Calculations on N on As's site next to a vacancy of Ga in zinc-blende GaAs in F-43m (charge -1, spin 1, about Cs symmetry, nucleus: As with 4 Ga at 2.45 to 2.47 Å, 4.06 Å from the atom with the most spin, mean of 2 alike) with DD-PBE0 on HSE06 geometries yield a ⁷⁵As NQCC of 8.94 MHz and an atomic spin population (Voronoi partitioning) of 0.041 electrons.
Calculations on the As_Si-F_i complex in alpha-quartz silicon dioxide (charge +1, spin 1/2, about C1 symmetry, nucleus: As with 4 O at 1.68 to 1.69 Å, part of the defect, 2.35 Å from the atom with the most spin) with HSE06 hybrid DFT yield a ⁷⁵As NQCC of 34.1 MHz, an electric field gradient asymmetry parameter of 0.65, an atomic spin population (Voronoi partitioning) of -0.004 electrons, a l = 0 projected spin population in the atom's PAW sphere of -0.001 electrons, a p-projected spin magnetization within the atom's PAW sphere of -0.002 electrons and a d-projected spin magnetization within the atom's PAW sphere of -0.001 electrons.